{"formula": "BaMg₆Sn₆", "sg": "Immm", "xc": "r²SCAN", "spectral width of the hyperbolic regime [eV]": 0.00, "mean imaginary dielectric constant ε₂ due to interband transitions at wavelengths of 800 to 2500 nm": 39}
{"formula": "Y6SbP2Se3", "sg": "C2/m", "xc": "r²SCAN", "spectral width of the hyperbolic regime [eV]": 0.00, "mean imaginary dielectric constant ε₂ due to interband transitions at wavelengths of 800 to 2500 nm": 15}
{"formula": "CaMg₂Ga", "sg": "Cmcm", "xc": "r²SCAN", "spectral width of the hyperbolic regime [eV]": 0.00, "mean imaginary dielectric constant ε₂ due to interband transitions at wavelengths of 800 to 2500 nm": 29}
{"formula": "Sr₂IrInC", "sg": "P4/mmm", "xc": "r²SCAN", "spectral width of the hyperbolic regime [eV]": 0.00, "mean imaginary dielectric constant ε₂ due to interband transitions at wavelengths of 800 to 2500 nm": 23}
{"formula": "Ba₂Zn₃In₄Ge", "sg": "P4̄m2", "xc": "r²SCAN", "spectral width of the hyperbolic regime [eV]": 0.00, "mean imaginary dielectric constant ε₂ due to interband transitions at wavelengths of 800 to 2500 nm": 37}
{"formula": "LaMnNi₄", "sg": "Cmmm", "xc": "r²SCAN", "spectral width of the hyperbolic regime [eV]": 0.00, "mean imaginary dielectric constant ε₂ due to interband transitions at wavelengths of 800 to 2500 nm": 40}
{"formula": "Mg₂CuZn₂", "sg": "Cmc2₁", "xc": "r²SCAN", "spectral width of the hyperbolic regime [eV]": 0.00, "mean imaginary dielectric constant ε₂ due to interband transitions at wavelengths of 800 to 2500 nm": 66}
{"formula": "Sr2PdAg3Sn4", "sg": "P-4m2", "xc": "r²SCAN", "spectral width of the hyperbolic regime [eV]": 0.00, "mean imaginary dielectric constant ε₂ due to interband transitions at wavelengths of 800 to 2500 nm": 29}
{"formula": "Ca3In8", "sg": "C2/m", "xc": "r²SCAN", "spectral width of the hyperbolic regime [eV]": 0.00, "mean imaginary dielectric constant ε₂ due to interband transitions at wavelengths of 800 to 2500 nm": 39}
{"formula": "Pd₆Zn₂P", "sg": "P6̄2m", "xc": "r²SCAN", "spectral width of the hyperbolic regime [eV]": 0.00, "mean imaginary dielectric constant ε₂ due to interband transitions at wavelengths of 800 to 2500 nm": 43}
{"formula": "Sn₂Se₃", "sg": "R3̄c", "xc": "r2SCAN+rVV10", "spectral width of the hyperbolic regime [eV]": 0.04, "mean imaginary dielectric constant ε₂ due to interband transitions at wavelengths of 800 to 2500 nm": 12}
{"formula": "Ti₂IrN", "sg": "R3̄m", "xc": "r²SCAN", "spectral width of the hyperbolic regime [eV]": 0.00, "mean imaginary dielectric constant ε₂ due to interband transitions at wavelengths of 800 to 2500 nm": 35}
{"formula": "Sr3Ni4Al2", "sg": "C2/m", "xc": "r²SCAN", "spectral width of the hyperbolic regime [eV]": 0.00, "mean imaginary dielectric constant ε₂ due to interband transitions at wavelengths of 800 to 2500 nm": 29}
{"formula": "Mg2Pt9Bi", "sg": "P4/mmm", "xc": "r²SCAN", "spectral width of the hyperbolic regime [eV]": 0.00, "mean imaginary dielectric constant ε₂ due to interband transitions at wavelengths of 800 to 2500 nm": 41}
{"formula": "YRh₂", "sg": "P6₃/mmc", "xc": "r²SCAN", "spectral width of the hyperbolic regime [eV]": 0.00, "mean imaginary dielectric constant ε₂ due to interband transitions at wavelengths of 800 to 2500 nm": 61}
{"formula": "ordered Ba₀.₈Sr₀.₂Mg", "sg": "P4/mmm", "xc": "r²SCAN", "spectral width of the hyperbolic regime [eV]": 0.00, "mean imaginary dielectric constant ε₂ due to interband transitions at wavelengths of 800 to 2500 nm": 22}
{"formula": "Mg₁₄CuSb", "sg": "P6̄m2", "xc": "r²SCAN", "spectral width of the hyperbolic regime [eV]": 0.00, "mean imaginary dielectric constant ε₂ due to interband transitions at wavelengths of 800 to 2500 nm": 81}
{"formula": "ScPd₅S", "sg": "P4/mmm", "xc": "r²SCAN", "spectral width of the hyperbolic regime [eV]": 0.00, "mean imaginary dielectric constant ε₂ due to interband transitions at wavelengths of 800 to 2500 nm": 26}
{"formula": "YbAu₂In₄", "sg": "P2₁/m", "xc": "r²SCAN", "spectral width of the hyperbolic regime [eV]": 0.00, "mean imaginary dielectric constant ε₂ due to interband transitions at wavelengths of 800 to 2500 nm": 44}
{"formula": "ordered Sr₀.₅Ca₀.₅Mg₃", "sg": "Amm2", "xc": "r²SCAN", "spectral width of the hyperbolic regime [eV]": 0.00, "mean imaginary dielectric constant ε₂ due to interband transitions at wavelengths of 800 to 2500 nm": 42}
{"formula": "ordered Mg₀.₅Zn₀.₅Ga", "sg": "P4/mmm", "xc": "r²SCAN", "spectral width of the hyperbolic regime [eV]": 0.00, "mean imaginary dielectric constant ε₂ due to interband transitions at wavelengths of 800 to 2500 nm": 44}
{"formula": "Mg₅Pd₂In₅", "sg": "C2/m", "xc": "r²SCAN", "spectral width of the hyperbolic regime [eV]": 0.00, "mean imaginary dielectric constant ε₂ due to interband transitions at wavelengths of 800 to 2500 nm": 53}
{"formula": "BaPtAuIn", "sg": "R3m", "xc": "r²SCAN", "spectral width of the hyperbolic regime [eV]": 0.05, "mean imaginary dielectric constant ε₂ due to interband transitions at wavelengths of 800 to 2500 nm": 27}
{"formula": "ZnInAl", "sg": "P2₁/m", "xc": "r²SCAN", "spectral width of the hyperbolic regime [eV]": 0.00, "mean imaginary dielectric constant ε₂ due to interband transitions at wavelengths of 800 to 2500 nm": 65}
{"formula": "Mg₂AgIn", "sg": "Pmm2", "xc": "r²SCAN", "spectral width of the hyperbolic regime [eV]": 0.00, "mean imaginary dielectric constant ε₂ due to interband transitions at wavelengths of 800 to 2500 nm": 57}
{"formula": "ordered Cu₃In₀.₅Al₀.₅", "sg": "Pmm2", "xc": "r²SCAN", "spectral width of the hyperbolic regime [eV]": 0.00, "mean imaginary dielectric constant ε₂ due to interband transitions at wavelengths of 800 to 2500 nm": 21}
{"formula": "CuC5O2N2H3Br", "sg": "Pmc21", "xc": "r2SCAN+rVV10", "spectral width of the hyperbolic regime [eV]": 0.66, "mean imaginary dielectric constant ε₂ due to interband transitions at wavelengths of 800 to 2500 nm": 0.11}
{"formula": "LaPd4Al", "sg": "Cmmm", "xc": "r²SCAN", "spectral width of the hyperbolic regime [eV]": 0.00, "mean imaginary dielectric constant ε₂ due to interband transitions at wavelengths of 800 to 2500 nm": 45}
{"formula": "AcNiZn", "sg": "P6̄m2", "xc": "r²SCAN", "spectral width of the hyperbolic regime [eV]": 0.00, "mean imaginary dielectric constant ε₂ due to interband transitions at wavelengths of 800 to 2500 nm": 45}
{"formula": "BaLa₂Ag", "sg": "P4mm", "xc": "r²SCAN", "spectral width of the hyperbolic regime [eV]": 0.00, "mean imaginary dielectric constant ε₂ due to interband transitions at wavelengths of 800 to 2500 nm": 38}
{"formula": "CaPtAl9", "sg": "P63/mmc", "xc": "r²SCAN", "spectral width of the hyperbolic regime [eV]": 0.00, "mean imaginary dielectric constant ε₂ due to interband transitions at wavelengths of 800 to 2500 nm": 56}
{"formula": "Mg₃HfPd₄", "sg": "I4/mmm", "xc": "r²SCAN", "spectral width of the hyperbolic regime [eV]": 0.00, "mean imaginary dielectric constant ε₂ due to interband transitions at wavelengths of 800 to 2500 nm": 23}